Calculated properties

We ran r2SCANh on AlGa15N16 [No. 156] and found that its calculated band gap with spin-orbit coupling is 3.26 eV, its density is 6.00 g/cm³ and its energy above competing phases is 1 meV/atom.